DFT results

1. K3ScU2Se6 in C2/m: r²SCAN+rVV10 energy above the hull (EAH) 11 meV/atom, cohesive energy (E_coh) 4.64 eV per atom, calculated density 5.34 g/cm^3, formation energy with SOC -1.688 eV per atom
2. BaNi2V2O8 in R-3: r²SCAN+U in-plane electron effective mass m*ab 4.3 m0, effective electron mass in the c direction 36 m0
3. Mg16Al12Sb in Cm: r2SCAN meta-GGA formation energy per atom 0.0 eV per atom
4. C20H14ClNO4 in P-1: r²SCAN with spin–orbit coupling VB spin splitting 0.00 meV, k-linear spin-splitting coefficient of the valence band 0.00 eV Å, spin-orbit-induced spin splitting in the conduction band 0.00 meV, spin-splitting parameter α of the conduction band 0.00 eV Å
5. Mg3NiAl3Ge2 in P-62m: r2SCAN meta-GGA Fermi-level DOS projected onto Ni 3d orbitals (per eV per Ni atom) 0.068, Fermi-level DOS projected onto Al 3p orbitals (per eV per Al atom) 0.15, Fermi-level DOS projected onto Ge 4s orbitals (per eV per Ge atom) 0.008, Fermi-level DOS projected onto Ge 4p orbitals (per eV per Ge atom) 0.36
6. Mg3AgAl3Ge2 in P-62m: r2SCAN meta-GGA imaginary dielectric function ε2 (interband only) at 0.5 eV 17, imaginary dielectric function ε2 (interband only) at 0.75 eV 18, imaginary dielectric function ε2 (interband only) at 1 eV 21, imaginary dielectric function ε2 (interband only) at 1.25 eV 34, imaginary dielectric function ε2 (interband only) at 1.5 eV 36, imaginary dielectric function ε2 (interband only) at 2 eV 38
7. Sc8FeAl2 in C2/m: r2SCAN meta-GGA Bader volume averaged over Sc sites 16.9 Å^3, Bader volume averaged over Fe sites 30.3 Å^3, Bader volume averaged over Al sites 35.1 Å^3
8. CaPdGe in Imm2: r2SCAN meta-GGA incompressibility 83 GPa
9. Ba2Ga(OH)7 in C2/c: HSE06 hybrid DFT calculated minimum direct band gap 5.85 eV, calculated band-gap energy (incl. SOC) 5.85 eV
10. La3Zn8In3 in Immm: r2SCAN meta-GGA CIELAB lightness L* 83, CIE a* -1, CIE b* 3, C* (CIELAB color) 3
11. Sr(N3)Cl in P2_1/m: r2SCAN meta-GGA NN N–N separation 1.16 Å, shortest Sr–N bond length 2.78 Å, shortest Sr–Cl bond length 3.01 Å
12. LaRh2Ga2 in I4/mmm: r2SCAN meta-GGA density of states at the Fermi level 0.43 per eV per atom
13. Ce2CrRhP2O2 in P-4m2: r2SCAN meta-GGA net magnetization 0.2 Bohr magnetons per atom
14. MgCoMn3O8 in C2/m: r²SCAN+U shifted to the HSE06 gap refractive index n (λ → ∞) 2.21, high-frequency dielectric constant 4.88, RI at 589 nm 2.31, long-wavelength refractive-index anisotropy 0.340, birefringence at a wavelength of 589 nm 0.385, Abbe's number 16
15. RbTlIrF6 in P-31c: r2SCAN meta-GGA EFG Vzz (F) 17.6 ×10²¹ V/m², F-site field-gradient asymmetry parameter 0.06
16. FePd6Sb in P4/mmm: r2SCAN meta-GGA d ln μ/d ln V of the magnetic moment μ 0.18, bulk modulus −V(∂P/∂V) 173 GPa